Computed values

1. TiF4 [I41/a]: r2SCAN+U+rVV10 magnetic moment 0.00 μB/atom
2. Mg4Rh2Te7 [P63/mmc]: r²SCAN magnetic moment 0.00 μB/atom
3. LaY(BO₃)₂ [No. 148]: r²SCAN magnetic moment 0.00 μB/atom
4. Sc₃Os₂Si₃ [No. 63]: r²SCAN magnetic moment 0.00 μB/atom
5. Ge(CN₂)₂ [No. 118]: r²SCAN magnetic moment 0.00 μB/atom
6. TaNF2 [P63/mmc]: r2SCAN+rVV10 magnetic moment 0.00 μB/atom
7. IrSbP [No. 61]: r2SCAN+rVV10 magnetic moment 0.00 μB/atom
8. V₃(PO₄)₂ (vanadium(II) phosphate) [No. 29]: r2SCAN+U (remark: the magnetic order is undecided) magnetic moment 0.23 μB/atom
9. TiNbSnB3 [P-6m2]: r²SCAN magnetic moment 0.00 μB/atom
10. TaW₂MoTcO₁₅ [No. 4]: r²SCAN magnetic moment 0.00 μB/atom
11. SiTe₂ (silicon ditelluride) [No. 122]: r²SCAN magnetic moment 0.00 μB/atom
12. Li₂ZnMo₂O₈ [No. 146]: r²SCAN magnetic moment 0.00 μB/atom
13. TlTeO₄ [No. 166]: r2SCAN+rVV10 (remark: the magnetic order is undecided) magnetic moment 0.06 μB/atom
14. CuPt-ordered Ga₂AsP: r²SCAN magnetic moment 0.00 μB/atom
15. Ba₃Ag₂O₄Br₂ [No. 139]: r2SCAN+rVV10 magnetic moment 0.00 μB/atom
16. Ag₁₅ZnTiP₁₅N₃₂ [No. 82]: r2SCANh magnetic moment 0.00 μB/atom